Computed values

Formula, Symmetry, System, Method, Remark, Result, lab value
ZnSr2BN3, #123, -, BEEF-vdW, -, formation energy -0.59 eV atom⁻¹, -
Al4Ga2N3P3, #8, -1% biaxial strain in the (100) plane, r2SCAN, -, elastic strain energy 2.506 meV per atom; average in-plane stress (tensile positive) -2.629 GPa, -
In2Cu2MgS5, #1, -, HSE06, -, computed min. direct gap 1.151 eV, -
CH3N3O2S, P-1, at 1.5 GPa, rVV10, without LO-TO splitting, highest Γ-point phonon frequency 3107 1/cm, -
InSn4AuSb4, #3, at 1.5 GPa, r2SCAN, doubtful: this method may have relaxed the cell to another structure than the given one, volume 27.1 Å^3/atom, -
InKFr2Cl6, #225, -, HSE06, -, formation energy -1.78 eV atom⁻¹, -
Co2TiSi6, #164, -, vdW-DF-C09, -, electronic density of states near the Fermi level (within about 0.2 eV) 0.357 states/eV per atom, -
ZnAs2Te, R3m, "+1% biaxial strain in the (0001) plane, other dimensions held", LDA, -, average electron effective mass 0.20 m₀, -
BaCuTeO6, P-31m, -, PBEsol, -, electronic density of states near the Fermi level (within about 0.4 eV) 0.440 states/eV per atom; ΔE vs. P312 order 219.5 meV per atom, -
cubic perovskite NbSrO3, #221, -, HSE06, -, electronic density of states near the Fermi level (within about 0.2 eV) 0.195 states/eV per atom, -
C6H11NSe5, P1, at 4 GPa, rVV10, -, volume 10.9 Å^3/atom, -
Co7Na4O16, #4, -, PET-OMat-S (machine-learned potential), -, compression modulus 94 GPa, -
ZrSnSe2S2, P-4, at 6 GPa, PBEsol, -, average electron effective mass 0.44 m₀, -
Ni4Zr2HfAs4, #6, on the lattice of HfZr2Pd4As4, LDA, -, electronic density of states near the Fermi level (within about 0.4 eV) 0.475 states/eV per atom, -
simple cubic BiBaO3, -, -, r2SCAN, -, a 4.375 Å; crystallographic density Dx 7.821 g/cm^3; average nearest-neighbor distance ⟨dNN⟩ 2.369 Å; shortest O nearest-neighbour distance 2.187 Å; longest O–X distance (X = first-shell neighbor) 2.187 Å, BiBaO3 (orthorhombic): density = 7.88 g/cm³
CdMn2O4, Imma, -, PBEsol, -, θD^el 418.3 K, -
Ir2Ru4Sc3Hf3, #123, -, r2SCAN+rVV10, -, formation energy -0.92 eV atom⁻¹, -
Li3Mg, #221, on the lattice of MgGa3, MVS, doubtful, average electron speed at the Fermi level 8.587 10⁵ m/s, -
MgSr5Ba3, #44, -0.75% biaxial strain in the (010) plane, r2SCAN, -, electronic density of states near the Fermi level (within about 0.2 eV) 1.055 states/eV per atom; elastic strain energy 0.383 meV per atom; average in-plane stress (tensile positive) -0.133 GPa, -
Mn, Fm-3m, at 10 GPa, RPA@PBEsol, doubtful: it includes the strain energy of another functional's geometry, enthalpy relative to the P63/mmc phase 18.65 meV per atom, -
BiZrSc, #139, -, vdW-DF2, without LO-TO splitting, highest Γ-point phonon frequency 183 1/cm, -
antifluorite Mg2Ge, #225, "+2% uniaxial strain along [001], other dimensions held", MN12-SX, -, computed energy band gap 0.67 eV, "unstrained Mg2Ge (antifluorite, Fm-3m): band gap = 0.54 eV (298 K, indirect)"
Mg5SrSe6, #12, -, HSE06, -, volume 22.0 Å^3/atom, -
Ta2GaC, R-3m, -, r2SCAN, -, volume 14.4 Å^3/atom, -